Q: What does transition-state theory on ωB97M-V//r2SCAN+rVV10 with a CCSD(T) cluster correction give for the reaction P(SiH3)3(g) + Cl* → P(SiH3)2* + SiH3Cl(g) (exchange with a surface group; the two bonds swap partners) at a surface Ge atom on Cl-covered Ge(110) (surface cell area 1.36 nm²) (remark: not checked against measurements; includes the strain of a crowded layer)?
A: The decadic logarithm of the rate per available site in 1/s, from the gas phase over the barrier, at 1 Torr and 300 °C is -19.3, the decadic logarithm of the rate per available site in 1/s, from the gas phase over the barrier, at 1 Torr and 400 °C is -16.6, the decadic logarithm of the rate per available site in 1/s, from the gas phase over the barrier, at 1 Torr and 500 °C is -14.5, the log10 k (s⁻¹) for barrier crossing from the adsorbed state, 300 °C is -11.9, the log10 k (s⁻¹) for barrier crossing from the adsorbed state, 400 °C is -8.8 and the log10 k (s⁻¹) for barrier crossing from the adsorbed state, 500 °C is -6.4.

Q: What does transition-state theory on rev-vdW-DF2//r2SCAN+rVV10 give for the reaction Si-H* + BCl3 → Si-BCl2* + HCl (ligand exchange on a hydrogen-ended surface) on Si0.5Ge0.5(100)-(2×1), with one H on each dimer atom (1.22 nm² cell) (remark: not checked against measurements; one random arrangement of the alloy)?
A: The decadic logarithm of the rate per available site in 1/s, from the gas phase over the barrier, at 1 Torr and 100 °C is -13.1, the decadic logarithm of the rate per available site in 1/s, from the gas phase over the barrier, at 1 Torr and 200 °C is -9.9, the decadic logarithm of the rate per available site in 1/s, from the gas phase over the barrier, at 1 Torr and 300 °C is -7.8, the decadic logarithm of the rate per available site in 1/s, from the gas phase over the barrier, at 1 Torr and 400 °C is -6.3, the log10 k (s⁻¹) for barrier crossing from the adsorbed state, 100 °C is -5.4 and the log10 k (s⁻¹) for barrier crossing from the adsorbed state, 200 °C is -1.7.

Q: What does transition-state theory on rev-vdW-DF2//r2SCAN+rVV10 give for the reaction AsH3(g) → AsH2* + H* (dissociative adsorption) at the two atoms of one dimer (bare Si and bare Si) on bare Si0.75Ge0.25(001)-2×1 surface (surface cell area 2.41 nm²) (remark: r2SCAN+rVV10 missed its lab check on barriers; one random arrangement of the alloy)?
A: The decadic logarithm of the rate per available site in 1/s, from the gas phase over the barrier, at 1 Torr and 400 °C is 3.8, the decadic logarithm of the rate per available site in 1/s, from the gas phase over the barrier, at 1 Torr and 600 °C is 3.5, the decadic logarithm of the rate per available site in 1/s, from the gas phase over the barrier, at 1 Torr and 800 °C is 3.4, the decadic logarithm of the rate per available site in 1/s, from the gas phase over the barrier, at 1 Torr and 1000 °C is 3.3, the log10 k (s⁻¹) for barrier crossing from the adsorbed state, 400 °C is 8.6 and the log10 k (s⁻¹) for barrier crossing from the adsorbed state, 600 °C is 9.5.

Q: What does transition-state theory on HSE06-D3(BJ)//r2SCAN+rVV10 give for the etch step (*N)2GeF2 + H2O(g) → (*N)GeF2(OH) + *NH (H2O breaking the Ge-N back bond; once the site has reacted with 1 HF; Ge in place of the reacting Si atom; the site also has a dative bond to *NH2) on (0001)-oriented β-Si3N4 covered by NH2 and NH species at respective areal densities of 6.0 and 6.0 per nm² (1.50 nm² supercell) (remark: r2SCAN+rVV10 missed its lab check on barriers; a higher saddle may lie on the way)?
A: The log base 10 of the number of barrier crossings per second per open site from the gas at 25 °C and 1 Torr is -10.1, the log base 10 of the number of barrier crossings per second per open site from the gas at 250 °C and 1 Torr is -5.2, the log base 10 of the number of barrier crossings per second per open site from the gas at 600 °C and 1 Torr is -2.4, the log₁₀ of the surface reaction rate constant k (s⁻¹) from the adsorbed state at 25 °C is -8.7, the log₁₀ of the surface reaction rate constant k (s⁻¹) from the adsorbed state at 250 °C is 0.3 and the log₁₀ of the surface reaction rate constant k (s⁻¹) from the adsorbed state at 600 °C is 5.1.

Q: What does transition-state theory on r2SCAN+rVV10 give for the etch step (*O)2SiF2 + CHF3(g) → (*O)SiF3 + *OCHF2 (CHF3 breaking the Si-O back bond) on amorphous SiO2 with an areal fluorine density of 4.1 atoms/nm² (Si site, starting coordination 2 F (1.56, 1.58 Å) + 2 O (1.60, 1.61 Å), rupture of the 1.61 Å bond, lateral cell area 1.45 nm²) (remark: this method missed its lab check on barriers; one patch of a glass that a learned potential made; one site of one small amorphous model; the surface is metastable, as it has a lower form)?
A: The log base 10 of the number of barrier crossings per second per open site from the gas at 25 °C and 1 Torr is -35.5, the log base 10 of the number of barrier crossings per second per open site from the gas at 250 °C and 1 Torr is -19.6, the log base 10 of the number of barrier crossings per second per open site from the gas at 600 °C and 1 Torr is -10.9, the log₁₀ of the surface reaction rate constant k (s⁻¹) from the adsorbed state at 25 °C is -30.8, the log₁₀ of the surface reaction rate constant k (s⁻¹) from the adsorbed state at 250 °C is -12.6 and the log₁₀ of the surface reaction rate constant k (s⁻¹) from the adsorbed state at 600 °C is -3.0.

Task: estimate the transition-state theory on ωB97M-V//r2SCAN+rVV10 result for the reaction GeH2(g) + H* → GeH3* (insertion in a surface bond) at a surface Si atom that is rebonded to a step on H-covered Si(001)-2×1 with rebonded SB steps (4.73 nm² cell) (remark: not checked against measurements).
Answer: decadic logarithm of the rate per available site in 1/s, from the gas phase over the barrier, at 1 Torr and 600 °C 4.4, decadic logarithm of the rate per available site in 1/s, from the gas phase over the barrier, at 1 Torr and 800 °C 4.1, decadic logarithm of the rate per available site in 1/s, from the gas phase over the barrier, at 1 Torr and 1000 °C 3.9, log10 k (s⁻¹) for barrier crossing from the adsorbed state, 400 °C 9.5, log10 k (s⁻¹) for barrier crossing from the adsorbed state, 600 °C 10.3 and log10 k (s⁻¹) for barrier crossing from the adsorbed state, 800 °C 10.8

Task: estimate the transition-state theory on rev-vdW-DF2//r2SCAN+rVV10 result for the etch step CHF3(g) → CF2 (near the surface, with no covalent bond to it) + F (on 1 Sn) + H (on 1 O) (CHF3 breaking its C-F bond) on bare rutile SnO2(110) (1.29 nm² cell) (remark: not checked against measurements; sensitive to the slab's thickness).
Answer: log base 10 of the number of barrier crossings per second per open site from the gas at 25 °C and 1 Torr 0.8, log base 10 of the number of barrier crossings per second per open site from the gas at 250 °C and 1 Torr 1.2, log base 10 of the number of barrier crossings per second per open site from the gas at 600 °C and 1 Torr 1.7, log₁₀ of the surface reaction rate constant k (s⁻¹) from the adsorbed state at 25 °C 3.4, log₁₀ of the surface reaction rate constant k (s⁻¹) from the adsorbed state at 250 °C 7.5 and log₁₀ of the surface reaction rate constant k (s⁻¹) from the adsorbed state at 600 °C 9.7

Q: What does transition-state theory on rev-vdW-DF2//r2SCAN+rVV10 give for the ligand transfer F* + SiCl2(CH3)2 → Cl* + SiFCl(CH3)2, which hands Cl to a top Hf atom (originally bonded to 6 F) on amorphous HfF4 (1.39 nm² cell) (remark: r2SCAN+rVV10 missed its lab check on barriers; one site of one small amorphous model)?
A: The log10 of the rate in s⁻¹ at which a free site reacts over the barrier with the gas at 1 Torr, 150 °C is -1.2, the log10 of the rate in s⁻¹ at which a free site reacts over the barrier with the gas at 1 Torr, 250 °C is -1.1, the log10 of the rate in s⁻¹ at which a free site reacts over the barrier with the gas at 1 Torr, 350 °C is -0.9, the log10 k (k in s⁻¹) at 150 °C, starting from the adsorbed state is 4.4, the log10 k (k in s⁻¹) at 250 °C, starting from the adsorbed state is 5.9 and the log10 k (k in s⁻¹) at 350 °C, starting from the adsorbed state is 6.9.

Q: What does transition-state theory on ωB97M-V//r2SCAN+rVV10 give for the reaction CBr4(g) → CBr3* + Br* (dissociative adsorption; CBr3 goes to the In atom and Br to the P atom) at the two atoms of one dimer (bare In and bare P) on clean InP(001)-(2×4) in the mixed-dimer model (surface cell area 2.77 nm²) (remark: r2SCAN+rVV10 missed its lab check on barriers)?
A: The decadic logarithm of the rate per available site in 1/s, from the gas phase over the barrier, at 1 Torr and 400 °C is -3.0, the decadic logarithm of the rate per available site in 1/s, from the gas phase over the barrier, at 1 Torr and 550 °C is -2.1, the decadic logarithm of the rate per available site in 1/s, from the gas phase over the barrier, at 1 Torr and 700 °C is -1.6, the log10 k (s⁻¹) for barrier crossing from the adsorbed state, 400 °C is 5.0, the log10 k (s⁻¹) for barrier crossing from the adsorbed state, 550 °C is 6.3 and the log10 k (s⁻¹) for barrier crossing from the adsorbed state, 700 °C is 7.2.

Task: estimate the transition-state theory on HSE06-D3(BJ)//r2SCAN+rVV10 result for the ligand transfer O* + SOCl2 → O-SOCl* + Cl*, which hands Cl to a top W atom (originally bonded to 5 O) on bare m-WO3(001) surface (surface unit cell of 1.08 nm²) (remark: not checked against measurements).
Answer: log10 of the rate in s⁻¹ at which a free site reacts over the barrier with the gas at 1 Torr, 150 °C -3.8, log10 of the rate in s⁻¹ at which a free site reacts over the barrier with the gas at 1 Torr, 250 °C -3.0, log10 of the rate in s⁻¹ at which a free site reacts over the barrier with the gas at 1 Torr, 350 °C -2.5, log10 k (k in s⁻¹) at 150 °C, starting from the adsorbed state -1.3, log10 k (k in s⁻¹) at 250 °C, starting from the adsorbed state 1.3 and log10 k (k in s⁻¹) at 350 °C, starting from the adsorbed state 3.1

Q: What does transition-state theory on rev-vdW-DF2//r2SCAN+rVV10 give for the etch step (*NH)2(*O)Si(OH) + HCl(g) → (*NH)(*O)SiCl(OH) + *NH2 (HCl breaking the Si-N back bond) on amorphous Si2N2O with 1.7 NH2, 3.4 OH and 3.4 NH per nm² (at the Si that starts bonded to O at 1.62, O at 1.66, N at 1.70 and N at 1.73 Å, whose 1.73 Å bond breaks, 1.18 nm² cell) (remark: r2SCAN+rVV10 missed its lab check on barriers; a higher saddle may lie on the way; its edge-sharing tetrahedra may be unusually reactive; one patch of a glass that a learned potential made; one site of one small amorphous model; the saddle covers only a later part of the step; the surface is metastable, as it has a lower form)?
A: The log base 10 of the number of barrier crossings per second per open site from the gas at 250 °C and 1 Torr is 0.3 and the log base 10 of the number of barrier crossings per second per open site from the gas at 600 °C and 1 Torr is 1.1.

Q: What does transition-state theory on r2SCAN+rVV10 give for the reaction O-SiH3* + H2O → O-SiH2(OH)* + H2 (co-reactant's ligand exchange; following O-H* + SiH3(NiPr2) → O-SiH3* + HNiPr2; the grafted Si is bonded to one O of the surface) on amorphous InGaZnO4 with 6.9 OH/nm² (surface cell area 1.16 nm²) (remark: this method missed its lab check on barriers; a higher saddle may lie on the way; one patch of a glass that a learned potential made; the barrier may be largely the molecule's release from another site)?
A: The decadic logarithm of the rate per available site in 1/s, from the gas phase over the barrier, at 1 Torr and 200 °C is -3.3, the decadic logarithm of the rate per available site in 1/s, from the gas phase over the barrier, at 1 Torr and 300 °C is -2.7, the decadic logarithm of the rate per available site in 1/s, from the gas phase over the barrier, at 1 Torr and 400 °C is -2.3, the log10 k (s⁻¹) for barrier crossing from the adsorbed state, 100 °C is -5.9, the log10 k (s⁻¹) for barrier crossing from the adsorbed state, 200 °C is -2.0 and the log10 k (s⁻¹) for barrier crossing from the adsorbed state, 300 °C is 0.5.

Task: estimate the transition-state theory on rev-vdW-DF2//r2SCAN+rVV10 result for the reaction In(CH3)3(g) + H* → In(CH3)2* + CH4(g) (exchange with a surface group; the molecule's C atom bonds to the surface group's H atom, and the rest of the molecule stays on the surface) at a surface N atom on H-covered AlN(000-1) (H on three top atoms in four, 1.00 nm² cell) (remark: not checked against measurements).
Answer: decadic logarithm of the rate per available site in 1/s, from the gas phase over the barrier, at 1 Torr and 1100 °C 1.3, decadic logarithm of the rate per available site in 1/s, from the gas phase over the barrier, at 1 Torr and 1350 °C 1.3, decadic logarithm of the rate per available site in 1/s, from the gas phase over the barrier, at 1 Torr and 1600 °C 1.2, log10 k (s⁻¹) for barrier crossing from the adsorbed state, 1100 °C 9.7, log10 k (s⁻¹) for barrier crossing from the adsorbed state, 1350 °C 10.3 and log10 k (s⁻¹) for barrier crossing from the adsorbed state, 1600 °C 10.8

Task: estimate the transition-state theory on HSE06-D3(BJ)//r2SCAN+rVV10 result for the ligand transfer F* + BCl3 → Cl* + BFCl2, which hands Cl to a top In atom (originally bonded to 6 F) on (01-12) surface of InF3 (surface unit cell of 1.17 nm²) (remark: r2SCAN+rVV10 missed its lab check on barriers; a lower path may exist; the saddle may be that of another motion).
Answer: log10 of the rate in s⁻¹ at which a free site reacts over the barrier with the gas at 1 Torr, 250 °C 4.4, log10 of the rate in s⁻¹ at which a free site reacts over the barrier with the gas at 1 Torr, 350 °C 4.0, log10 k (k in s⁻¹) at 150 °C, starting from the adsorbed state 11.1, log10 k (k in s⁻¹) at 250 °C, starting from the adsorbed state 11.5 and log10 k (k in s⁻¹) at 350 °C, starting from the adsorbed state 11.8

Task: estimate the transition-state theory on ωB97M-V//r2SCAN+rVV10 result for the ligand transfer F* + SiHCl(CH3)2 → Cl* + SiHF(CH3)2, which hands Cl to a top Zr atom (originally bonded to 5 F and 3 O) on fluorine-terminated m-ZrO2(-111) with a F surface density of 18.0 nm⁻² (surface unit cell of 1.33 nm²) (remark: r2SCAN+rVV10 missed its lab check on barriers; a lower path may exist; the starting site has a lower form; the surface is metastable, as it has a lower form).
Answer: log10 of the rate in s⁻¹ at which a free site reacts over the barrier with the gas at 1 Torr, 150 °C -11.4, log10 of the rate in s⁻¹ at which a free site reacts over the barrier with the gas at 1 Torr, 250 °C -9.1, log10 of the rate in s⁻¹ at which a free site reacts over the barrier with the gas at 1 Torr, 350 °C -7.6, log10 k (k in s⁻¹) at 150 °C, starting from the adsorbed state -6.5, log10 k (k in s⁻¹) at 250 °C, starting from the adsorbed state -2.9 and log10 k (k in s⁻¹) at 350 °C, starting from the adsorbed state -0.5

Task: estimate the transition-state theory on r2SCAN+rVV10 result for the ligand transfer F* + SiCl3(CH3) → Cl* + SiFCl2(CH3), which hands Cl to a top Hf atom (originally bonded to 5 F and 3 O) on fluorine-terminated m-HfO2(-111) with a F surface density of 18.3 nm⁻² (surface unit cell of 1.31 nm²) (remark: this method missed its lab check on barriers; the products lie above the transition state; the starting site has a lower form; the surface is metastable, as it has a lower form).
Answer: log10 of the rate in s⁻¹ at which a free site reacts over the barrier with the gas at 1 Torr, 150 °C -7.6, log10 of the rate in s⁻¹ at which a free site reacts over the barrier with the gas at 1 Torr, 250 °C -6.1, log10 of the rate in s⁻¹ at which a free site reacts over the barrier with the gas at 1 Torr, 350 °C -5.1, log10 k (k in s⁻¹) at 150 °C, starting from the adsorbed state -1.3, log10 k (k in s⁻¹) at 250 °C, starting from the adsorbed state 1.0 and log10 k (k in s⁻¹) at 350 °C, starting from the adsorbed state 2.6

Q: What does transition-state theory on ωB97M-V//r2SCAN+rVV10 give for the reaction CH3(g) + H* → CH4(g) (abstraction by a radical) at a surface N adatom on H-terminated GaN(0001)-(2×2) with N adatoms (surface cell area 1.05 nm²) (remark: r2SCAN+rVV10 missed its lab check on barriers; a higher saddle may lie on the way; the barrier may be largely the molecule's release from another site)?
A: The decadic logarithm of the rate per available site in 1/s, from the gas phase over the barrier, at 1 Torr and 700 °C is 0.8, the decadic logarithm of the rate per available site in 1/s, from the gas phase over the barrier, at 1 Torr and 900 °C is 1.4 and the decadic logarithm of the rate per available site in 1/s, from the gas phase over the barrier, at 1 Torr and 1100 °C is 1.9.

Task: estimate the transition-state theory on HSE06-D3(BJ)//r2SCAN+rVV10 result for the reaction SiH3CH3(g) → SiH2CH3* + H* (dissociative adsorption) at the two atoms of one dimer (bare Si and bare Si) on clean Si(001)-2×1 with a single Sn atom at the nearest non-bonded equivalent surface site (surface cell area 2.36 nm²) (remark: r2SCAN+rVV10 missed its lab check on barriers).
Answer: decadic logarithm of the rate per available site in 1/s, from the gas phase over the barrier, at 1 Torr and 400 °C 4.0, decadic logarithm of the rate per available site in 1/s, from the gas phase over the barrier, at 1 Torr and 600 °C 3.6, decadic logarithm of the rate per available site in 1/s, from the gas phase over the barrier, at 1 Torr and 800 °C 3.4, decadic logarithm of the rate per available site in 1/s, from the gas phase over the barrier, at 1 Torr and 1000 °C 3.2, log10 k (s⁻¹) for barrier crossing from the adsorbed state, 400 °C 9.3 and log10 k (s⁻¹) for barrier crossing from the adsorbed state, 600 °C 10.0

Task: estimate the transition-state theory on HSE06-D3(BJ)//r2SCAN+rVV10 result for the ligand transfer F* + AlCl(CH3)2 → CH3* + AlFCl(CH3), which hands CH3 to a top Al atom (originally bonded to 3 O and 3 F) on fluorinated α-Al2O3(0001), with 15.3 F per nm² (1.37 nm² cell) (remark: r2SCAN+rVV10 missed its lab check on barriers; a surface atom is also pulled from its site; the products lie above the transition state).
Answer: log10 of the rate in s⁻¹ at which a free site reacts over the barrier with the gas at 1 Torr, 150 °C -16.2, log10 of the rate in s⁻¹ at which a free site reacts over the barrier with the gas at 1 Torr, 250 °C -13.1, log10 of the rate in s⁻¹ at which a free site reacts over the barrier with the gas at 1 Torr, 350 °C -10.9, log10 k (k in s⁻¹) at 150 °C, starting from the adsorbed state -9.3, log10 k (k in s⁻¹) at 250 °C, starting from the adsorbed state -5.2 and log10 k (k in s⁻¹) at 350 °C, starting from the adsorbed state -2.4

Task: estimate the transition-state theory on HSE06-D3(BJ)//r2SCAN+rVV10 result for the etch step (*C)3SiH + H2O(g) → (*C)3Si(OH) + H2(g) (H2O replacing H) on SiC (4H polytype, (0001) surface, each top Si singly H-terminated) (0.98 nm² supercell) (remark: r2SCAN+rVV10 missed its lab check on barriers; on the hexagonally stacked one of this polytype's two terraces).
Answer: log base 10 of the number of barrier crossings per second per open site from the gas at 25 °C and 1 Torr -23.0, log base 10 of the number of barrier crossings per second per open site from the gas at 250 °C and 1 Torr -12.2, log base 10 of the number of barrier crossings per second per open site from the gas at 600 °C and 1 Torr -6.3 and log₁₀ of the surface reaction rate constant k (s⁻¹) from the adsorbed state at 25 °C -17.2

Task: estimate the transition-state theory on RPBE//r2SCAN+rVV10 result for the etch step *Pt + *OH + HF(g) → *Pt-F + H2O(g) (HF turning OH into H2O; once the site has reacted with 1 HF) on Pt(111), with a quarter layer of O in fcc hollows (2×2) (surface unit cell of 1.07 nm²) (remark: not checked against measurements; a lower path may exist; its electronic state is in doubt; the products lie above the transition state).
Answer: log10 of the rate in s⁻¹ at which a free site reacts over the barrier with the gas at 1 Torr, 600 °C 2.8

Q: What does transition-state theory on HSE06-D3(BJ)//r2SCAN+rVV10 give for the ligand transfer F* + TiCl4 → Cl* + TiFCl3, which hands Cl to a top Zr atom (originally bonded to 6 F) on β-ZrF4 (100) surface (surface unit cell of 1.54 nm²) (remark: r2SCAN+rVV10 missed its lab check on barriers; a higher saddle may lie on the way; a lower path may exist; the products lie above the transition state; the saddle may be that of another motion)?
A: The log10 of the rate in s⁻¹ at which a free site reacts over the barrier with the gas at 1 Torr, 250 °C is 4.0, the log10 of the rate in s⁻¹ at which a free site reacts over the barrier with the gas at 1 Torr, 350 °C is 3.4, the log10 k (k in s⁻¹) at 150 °C, starting from the adsorbed state is 7.9, the log10 k (k in s⁻¹) at 250 °C, starting from the adsorbed state is 8.9 and the log10 k (k in s⁻¹) at 350 °C, starting from the adsorbed state is 9.5.

Q: What does transition-state theory on r2SCAN+rVV10 give for the reaction InCH3(g) + H* → InH(CH3)* (insertion in a surface bond) at a surface P atom on GaP(001) 2×2 surface under H coverage (one hydrogen atom per dimer, 1.18 nm² surface cell) (remark: not checked against measurements)?
A: The decadic logarithm of the rate per available site in 1/s, from the gas phase over the barrier, at 1 Torr and 400 °C is 3.6, the decadic logarithm of the rate per available site in 1/s, from the gas phase over the barrier, at 1 Torr and 550 °C is 3.5, the decadic logarithm of the rate per available site in 1/s, from the gas phase over the barrier, at 1 Torr and 700 °C is 3.4, the log10 k (s⁻¹) for barrier crossing from the adsorbed state, 400 °C is 9.5, the log10 k (s⁻¹) for barrier crossing from the adsorbed state, 550 °C is 10.2 and the log10 k (s⁻¹) for barrier crossing from the adsorbed state, 700 °C is 10.7.

Task: estimate the transition-state theory on HSE06-D3(BJ)//r2SCAN+rVV10 result for the ligand transfer F* + BCl3 → Cl* + BFCl2, which hands Cl to the added Al atom (originally bonded to 5 F) on AlF3/α-AlF3(01-12) with one AlF3 unit added (surface unit cell of 1.92 nm²) (remark: r2SCAN+rVV10 missed its lab check on barriers; a higher saddle may lie on the way; much of the barrier may be the way back from a partly reacted state; the barrier may be largely the molecule's release from another site).
Answer: log10 of the rate in s⁻¹ at which a free site reacts over the barrier with the gas at 1 Torr, 150 °C -2.1, log10 of the rate in s⁻¹ at which a free site reacts over the barrier with the gas at 1 Torr, 250 °C -1.5, log10 of the rate in s⁻¹ at which a free site reacts over the barrier with the gas at 1 Torr, 350 °C -1.0, log10 k (k in s⁻¹) at 150 °C, starting from the adsorbed state -0.7, log10 k (k in s⁻¹) at 250 °C, starting from the adsorbed state 2.0 and log10 k (k in s⁻¹) at 350 °C, starting from the adsorbed state 3.8